AgGeSiP3 (Cm), (11-1) surface, ending in AgGeSi over P by r²SCAN => electron work function 4.24 eV
CaCu2P2 (#139) by r²SCAN => average volume per atom 15.5 Å3/atom